Calculated properties

1. Ti9Al3C2N in P-3m1, (10-10)-plane biaxial strain: -3.6%: r²SCAN cell volume per atom 13.7 A^3/atom
2. VMo3Se6Te2 in P3m1: rev-vdW-DF2 cell volume per atom 21.5 A^3/atom
3. Cd5Se4Te in I4/mmm: GGA-PBEsol cell volume per atom 23.4 A^3/atom
4. PtAg6 in R-3m, pressure: 10 GPa: r²SCAN cell volume per atom 15.9 A^3/atom